| Formula | Space group | System | Method | Remark | Average electron effective mass [m_0] |
|---|---|---|---|---|---|
| Cd4S3Te | Cm, no. 8 | - | hybrid DFT (HSE06) | - | 0.15 |
| SrCaAg2As2 (strontium calcium silver arsenide) | P-3m1, no. 164 | - | HISS | - | 0.06 |
| AsS2 | C2, no. 5 | atomically thin sheet, 2-layer | rVV10 | - | 0.69 |
| ScBi2SbSe6 | Cm, no. 8 | atomically thin sheet, 2-layer | HSE06+D3 | - | 0.21 |
| ZrS2 (zirconium disulfide) | R-3m, no. 166 | atomically thin sheet, 3-layer | r²SCAN+D3(BJ)-ATM | - | 0.50 |
| LiAg2VS3Se | Cm, no. 8 | - | DFT (r2SCAN) | doubtful | 4.33 |
| Y4TeSSe4 | Cm, no. 8 | - | mBEEF | - | 0.46 |
| ZrTeHI | R3m, no. 160 | atomically thin sheet, 2-layer | rVV10 | - | 1.29 |
| PbBi2Po4 | R-3m, no. 166 | atomically thin sheet, 1-layer | DFT (LDA) | - | 0.05 |
| Rb5ClI4 | Immm, no. 71 | - | WC | - | 0.35 |
| HfZrS3Se | C2/m, no. 12 | - | DFT (LDA) | - | 0.51 |
| GeSiO4 | P2_1/c, no. 14 | - | DFT-PBEsol | - | 0.35 |